Within MS2, AuPb4 [Ccce] (Aea2 (Aba2) before optimization) is found to have a formation energy per atom of -0.04 eV per atom.
Within revTPSS, Ga2Al3P4As [R3m] (remark: doubtful: it includes the strain energy of another functional's geometry) is found to have a formation energy per atom of -0.47 eV per atom.
Within PET-OMat-S (machine-learned potential), Hf4Co7Ge6 [Im-3m] is found to have a formation energy per atom of -0.58 eV per atom.
Ga5PAs4 [R3m] was studied in r2SCAN meta-GGA, where its formation energy per atom equals -0.46 eV per atom.
Within GGA-PBE, Mg6TeSO12 [R-3] (remark: doubtful: it includes the strain energy of another functional's geometry) is found to have a formation energy per atom of -1.93 eV per atom.
Within r2SCAN meta-GGA, CoNiGeSi [P2_1/m] (remark: doubtful: it includes the strain energy of another functional's geometry) is found to have a formation energy per atom of -0.33 eV per atom.
Within MS2, Ba2TiSnO6 [P4/mmm] (remark: doubtful: it includes the strain energy of another functional's geometry) is found to have a formation energy per atom of -2.76 eV per atom.
Within SevenNet-l3i5 (machine-learned potential), cubic perovskite calcium titanate is found to have a formation energy per atom of -3.08 eV per atom. Experiment gives CaTiO3 (β) a formation enthalpy of -1660.6 kJ/mol (298 K).
Within PBE+D4, BiInO2S [I4mm] (remark: doubtful: it includes the strain energy of another functional's geometry) is found to have a formation energy per atom of -1.02 eV per atom.
Within GGA-PBE, Cu2TeSe [P3m1] is found to have a formation energy per atom of -0.09 eV per atom.
Ba4Bi3 [I-43d] was studied in MACE-MPA-0 (machine-learned potential), where its formation energy per atom equals -0.93 eV per atom.
B2 CoFe was studied in GGA-PBE, where its formation energy per atom equals -0.06 eV per atom.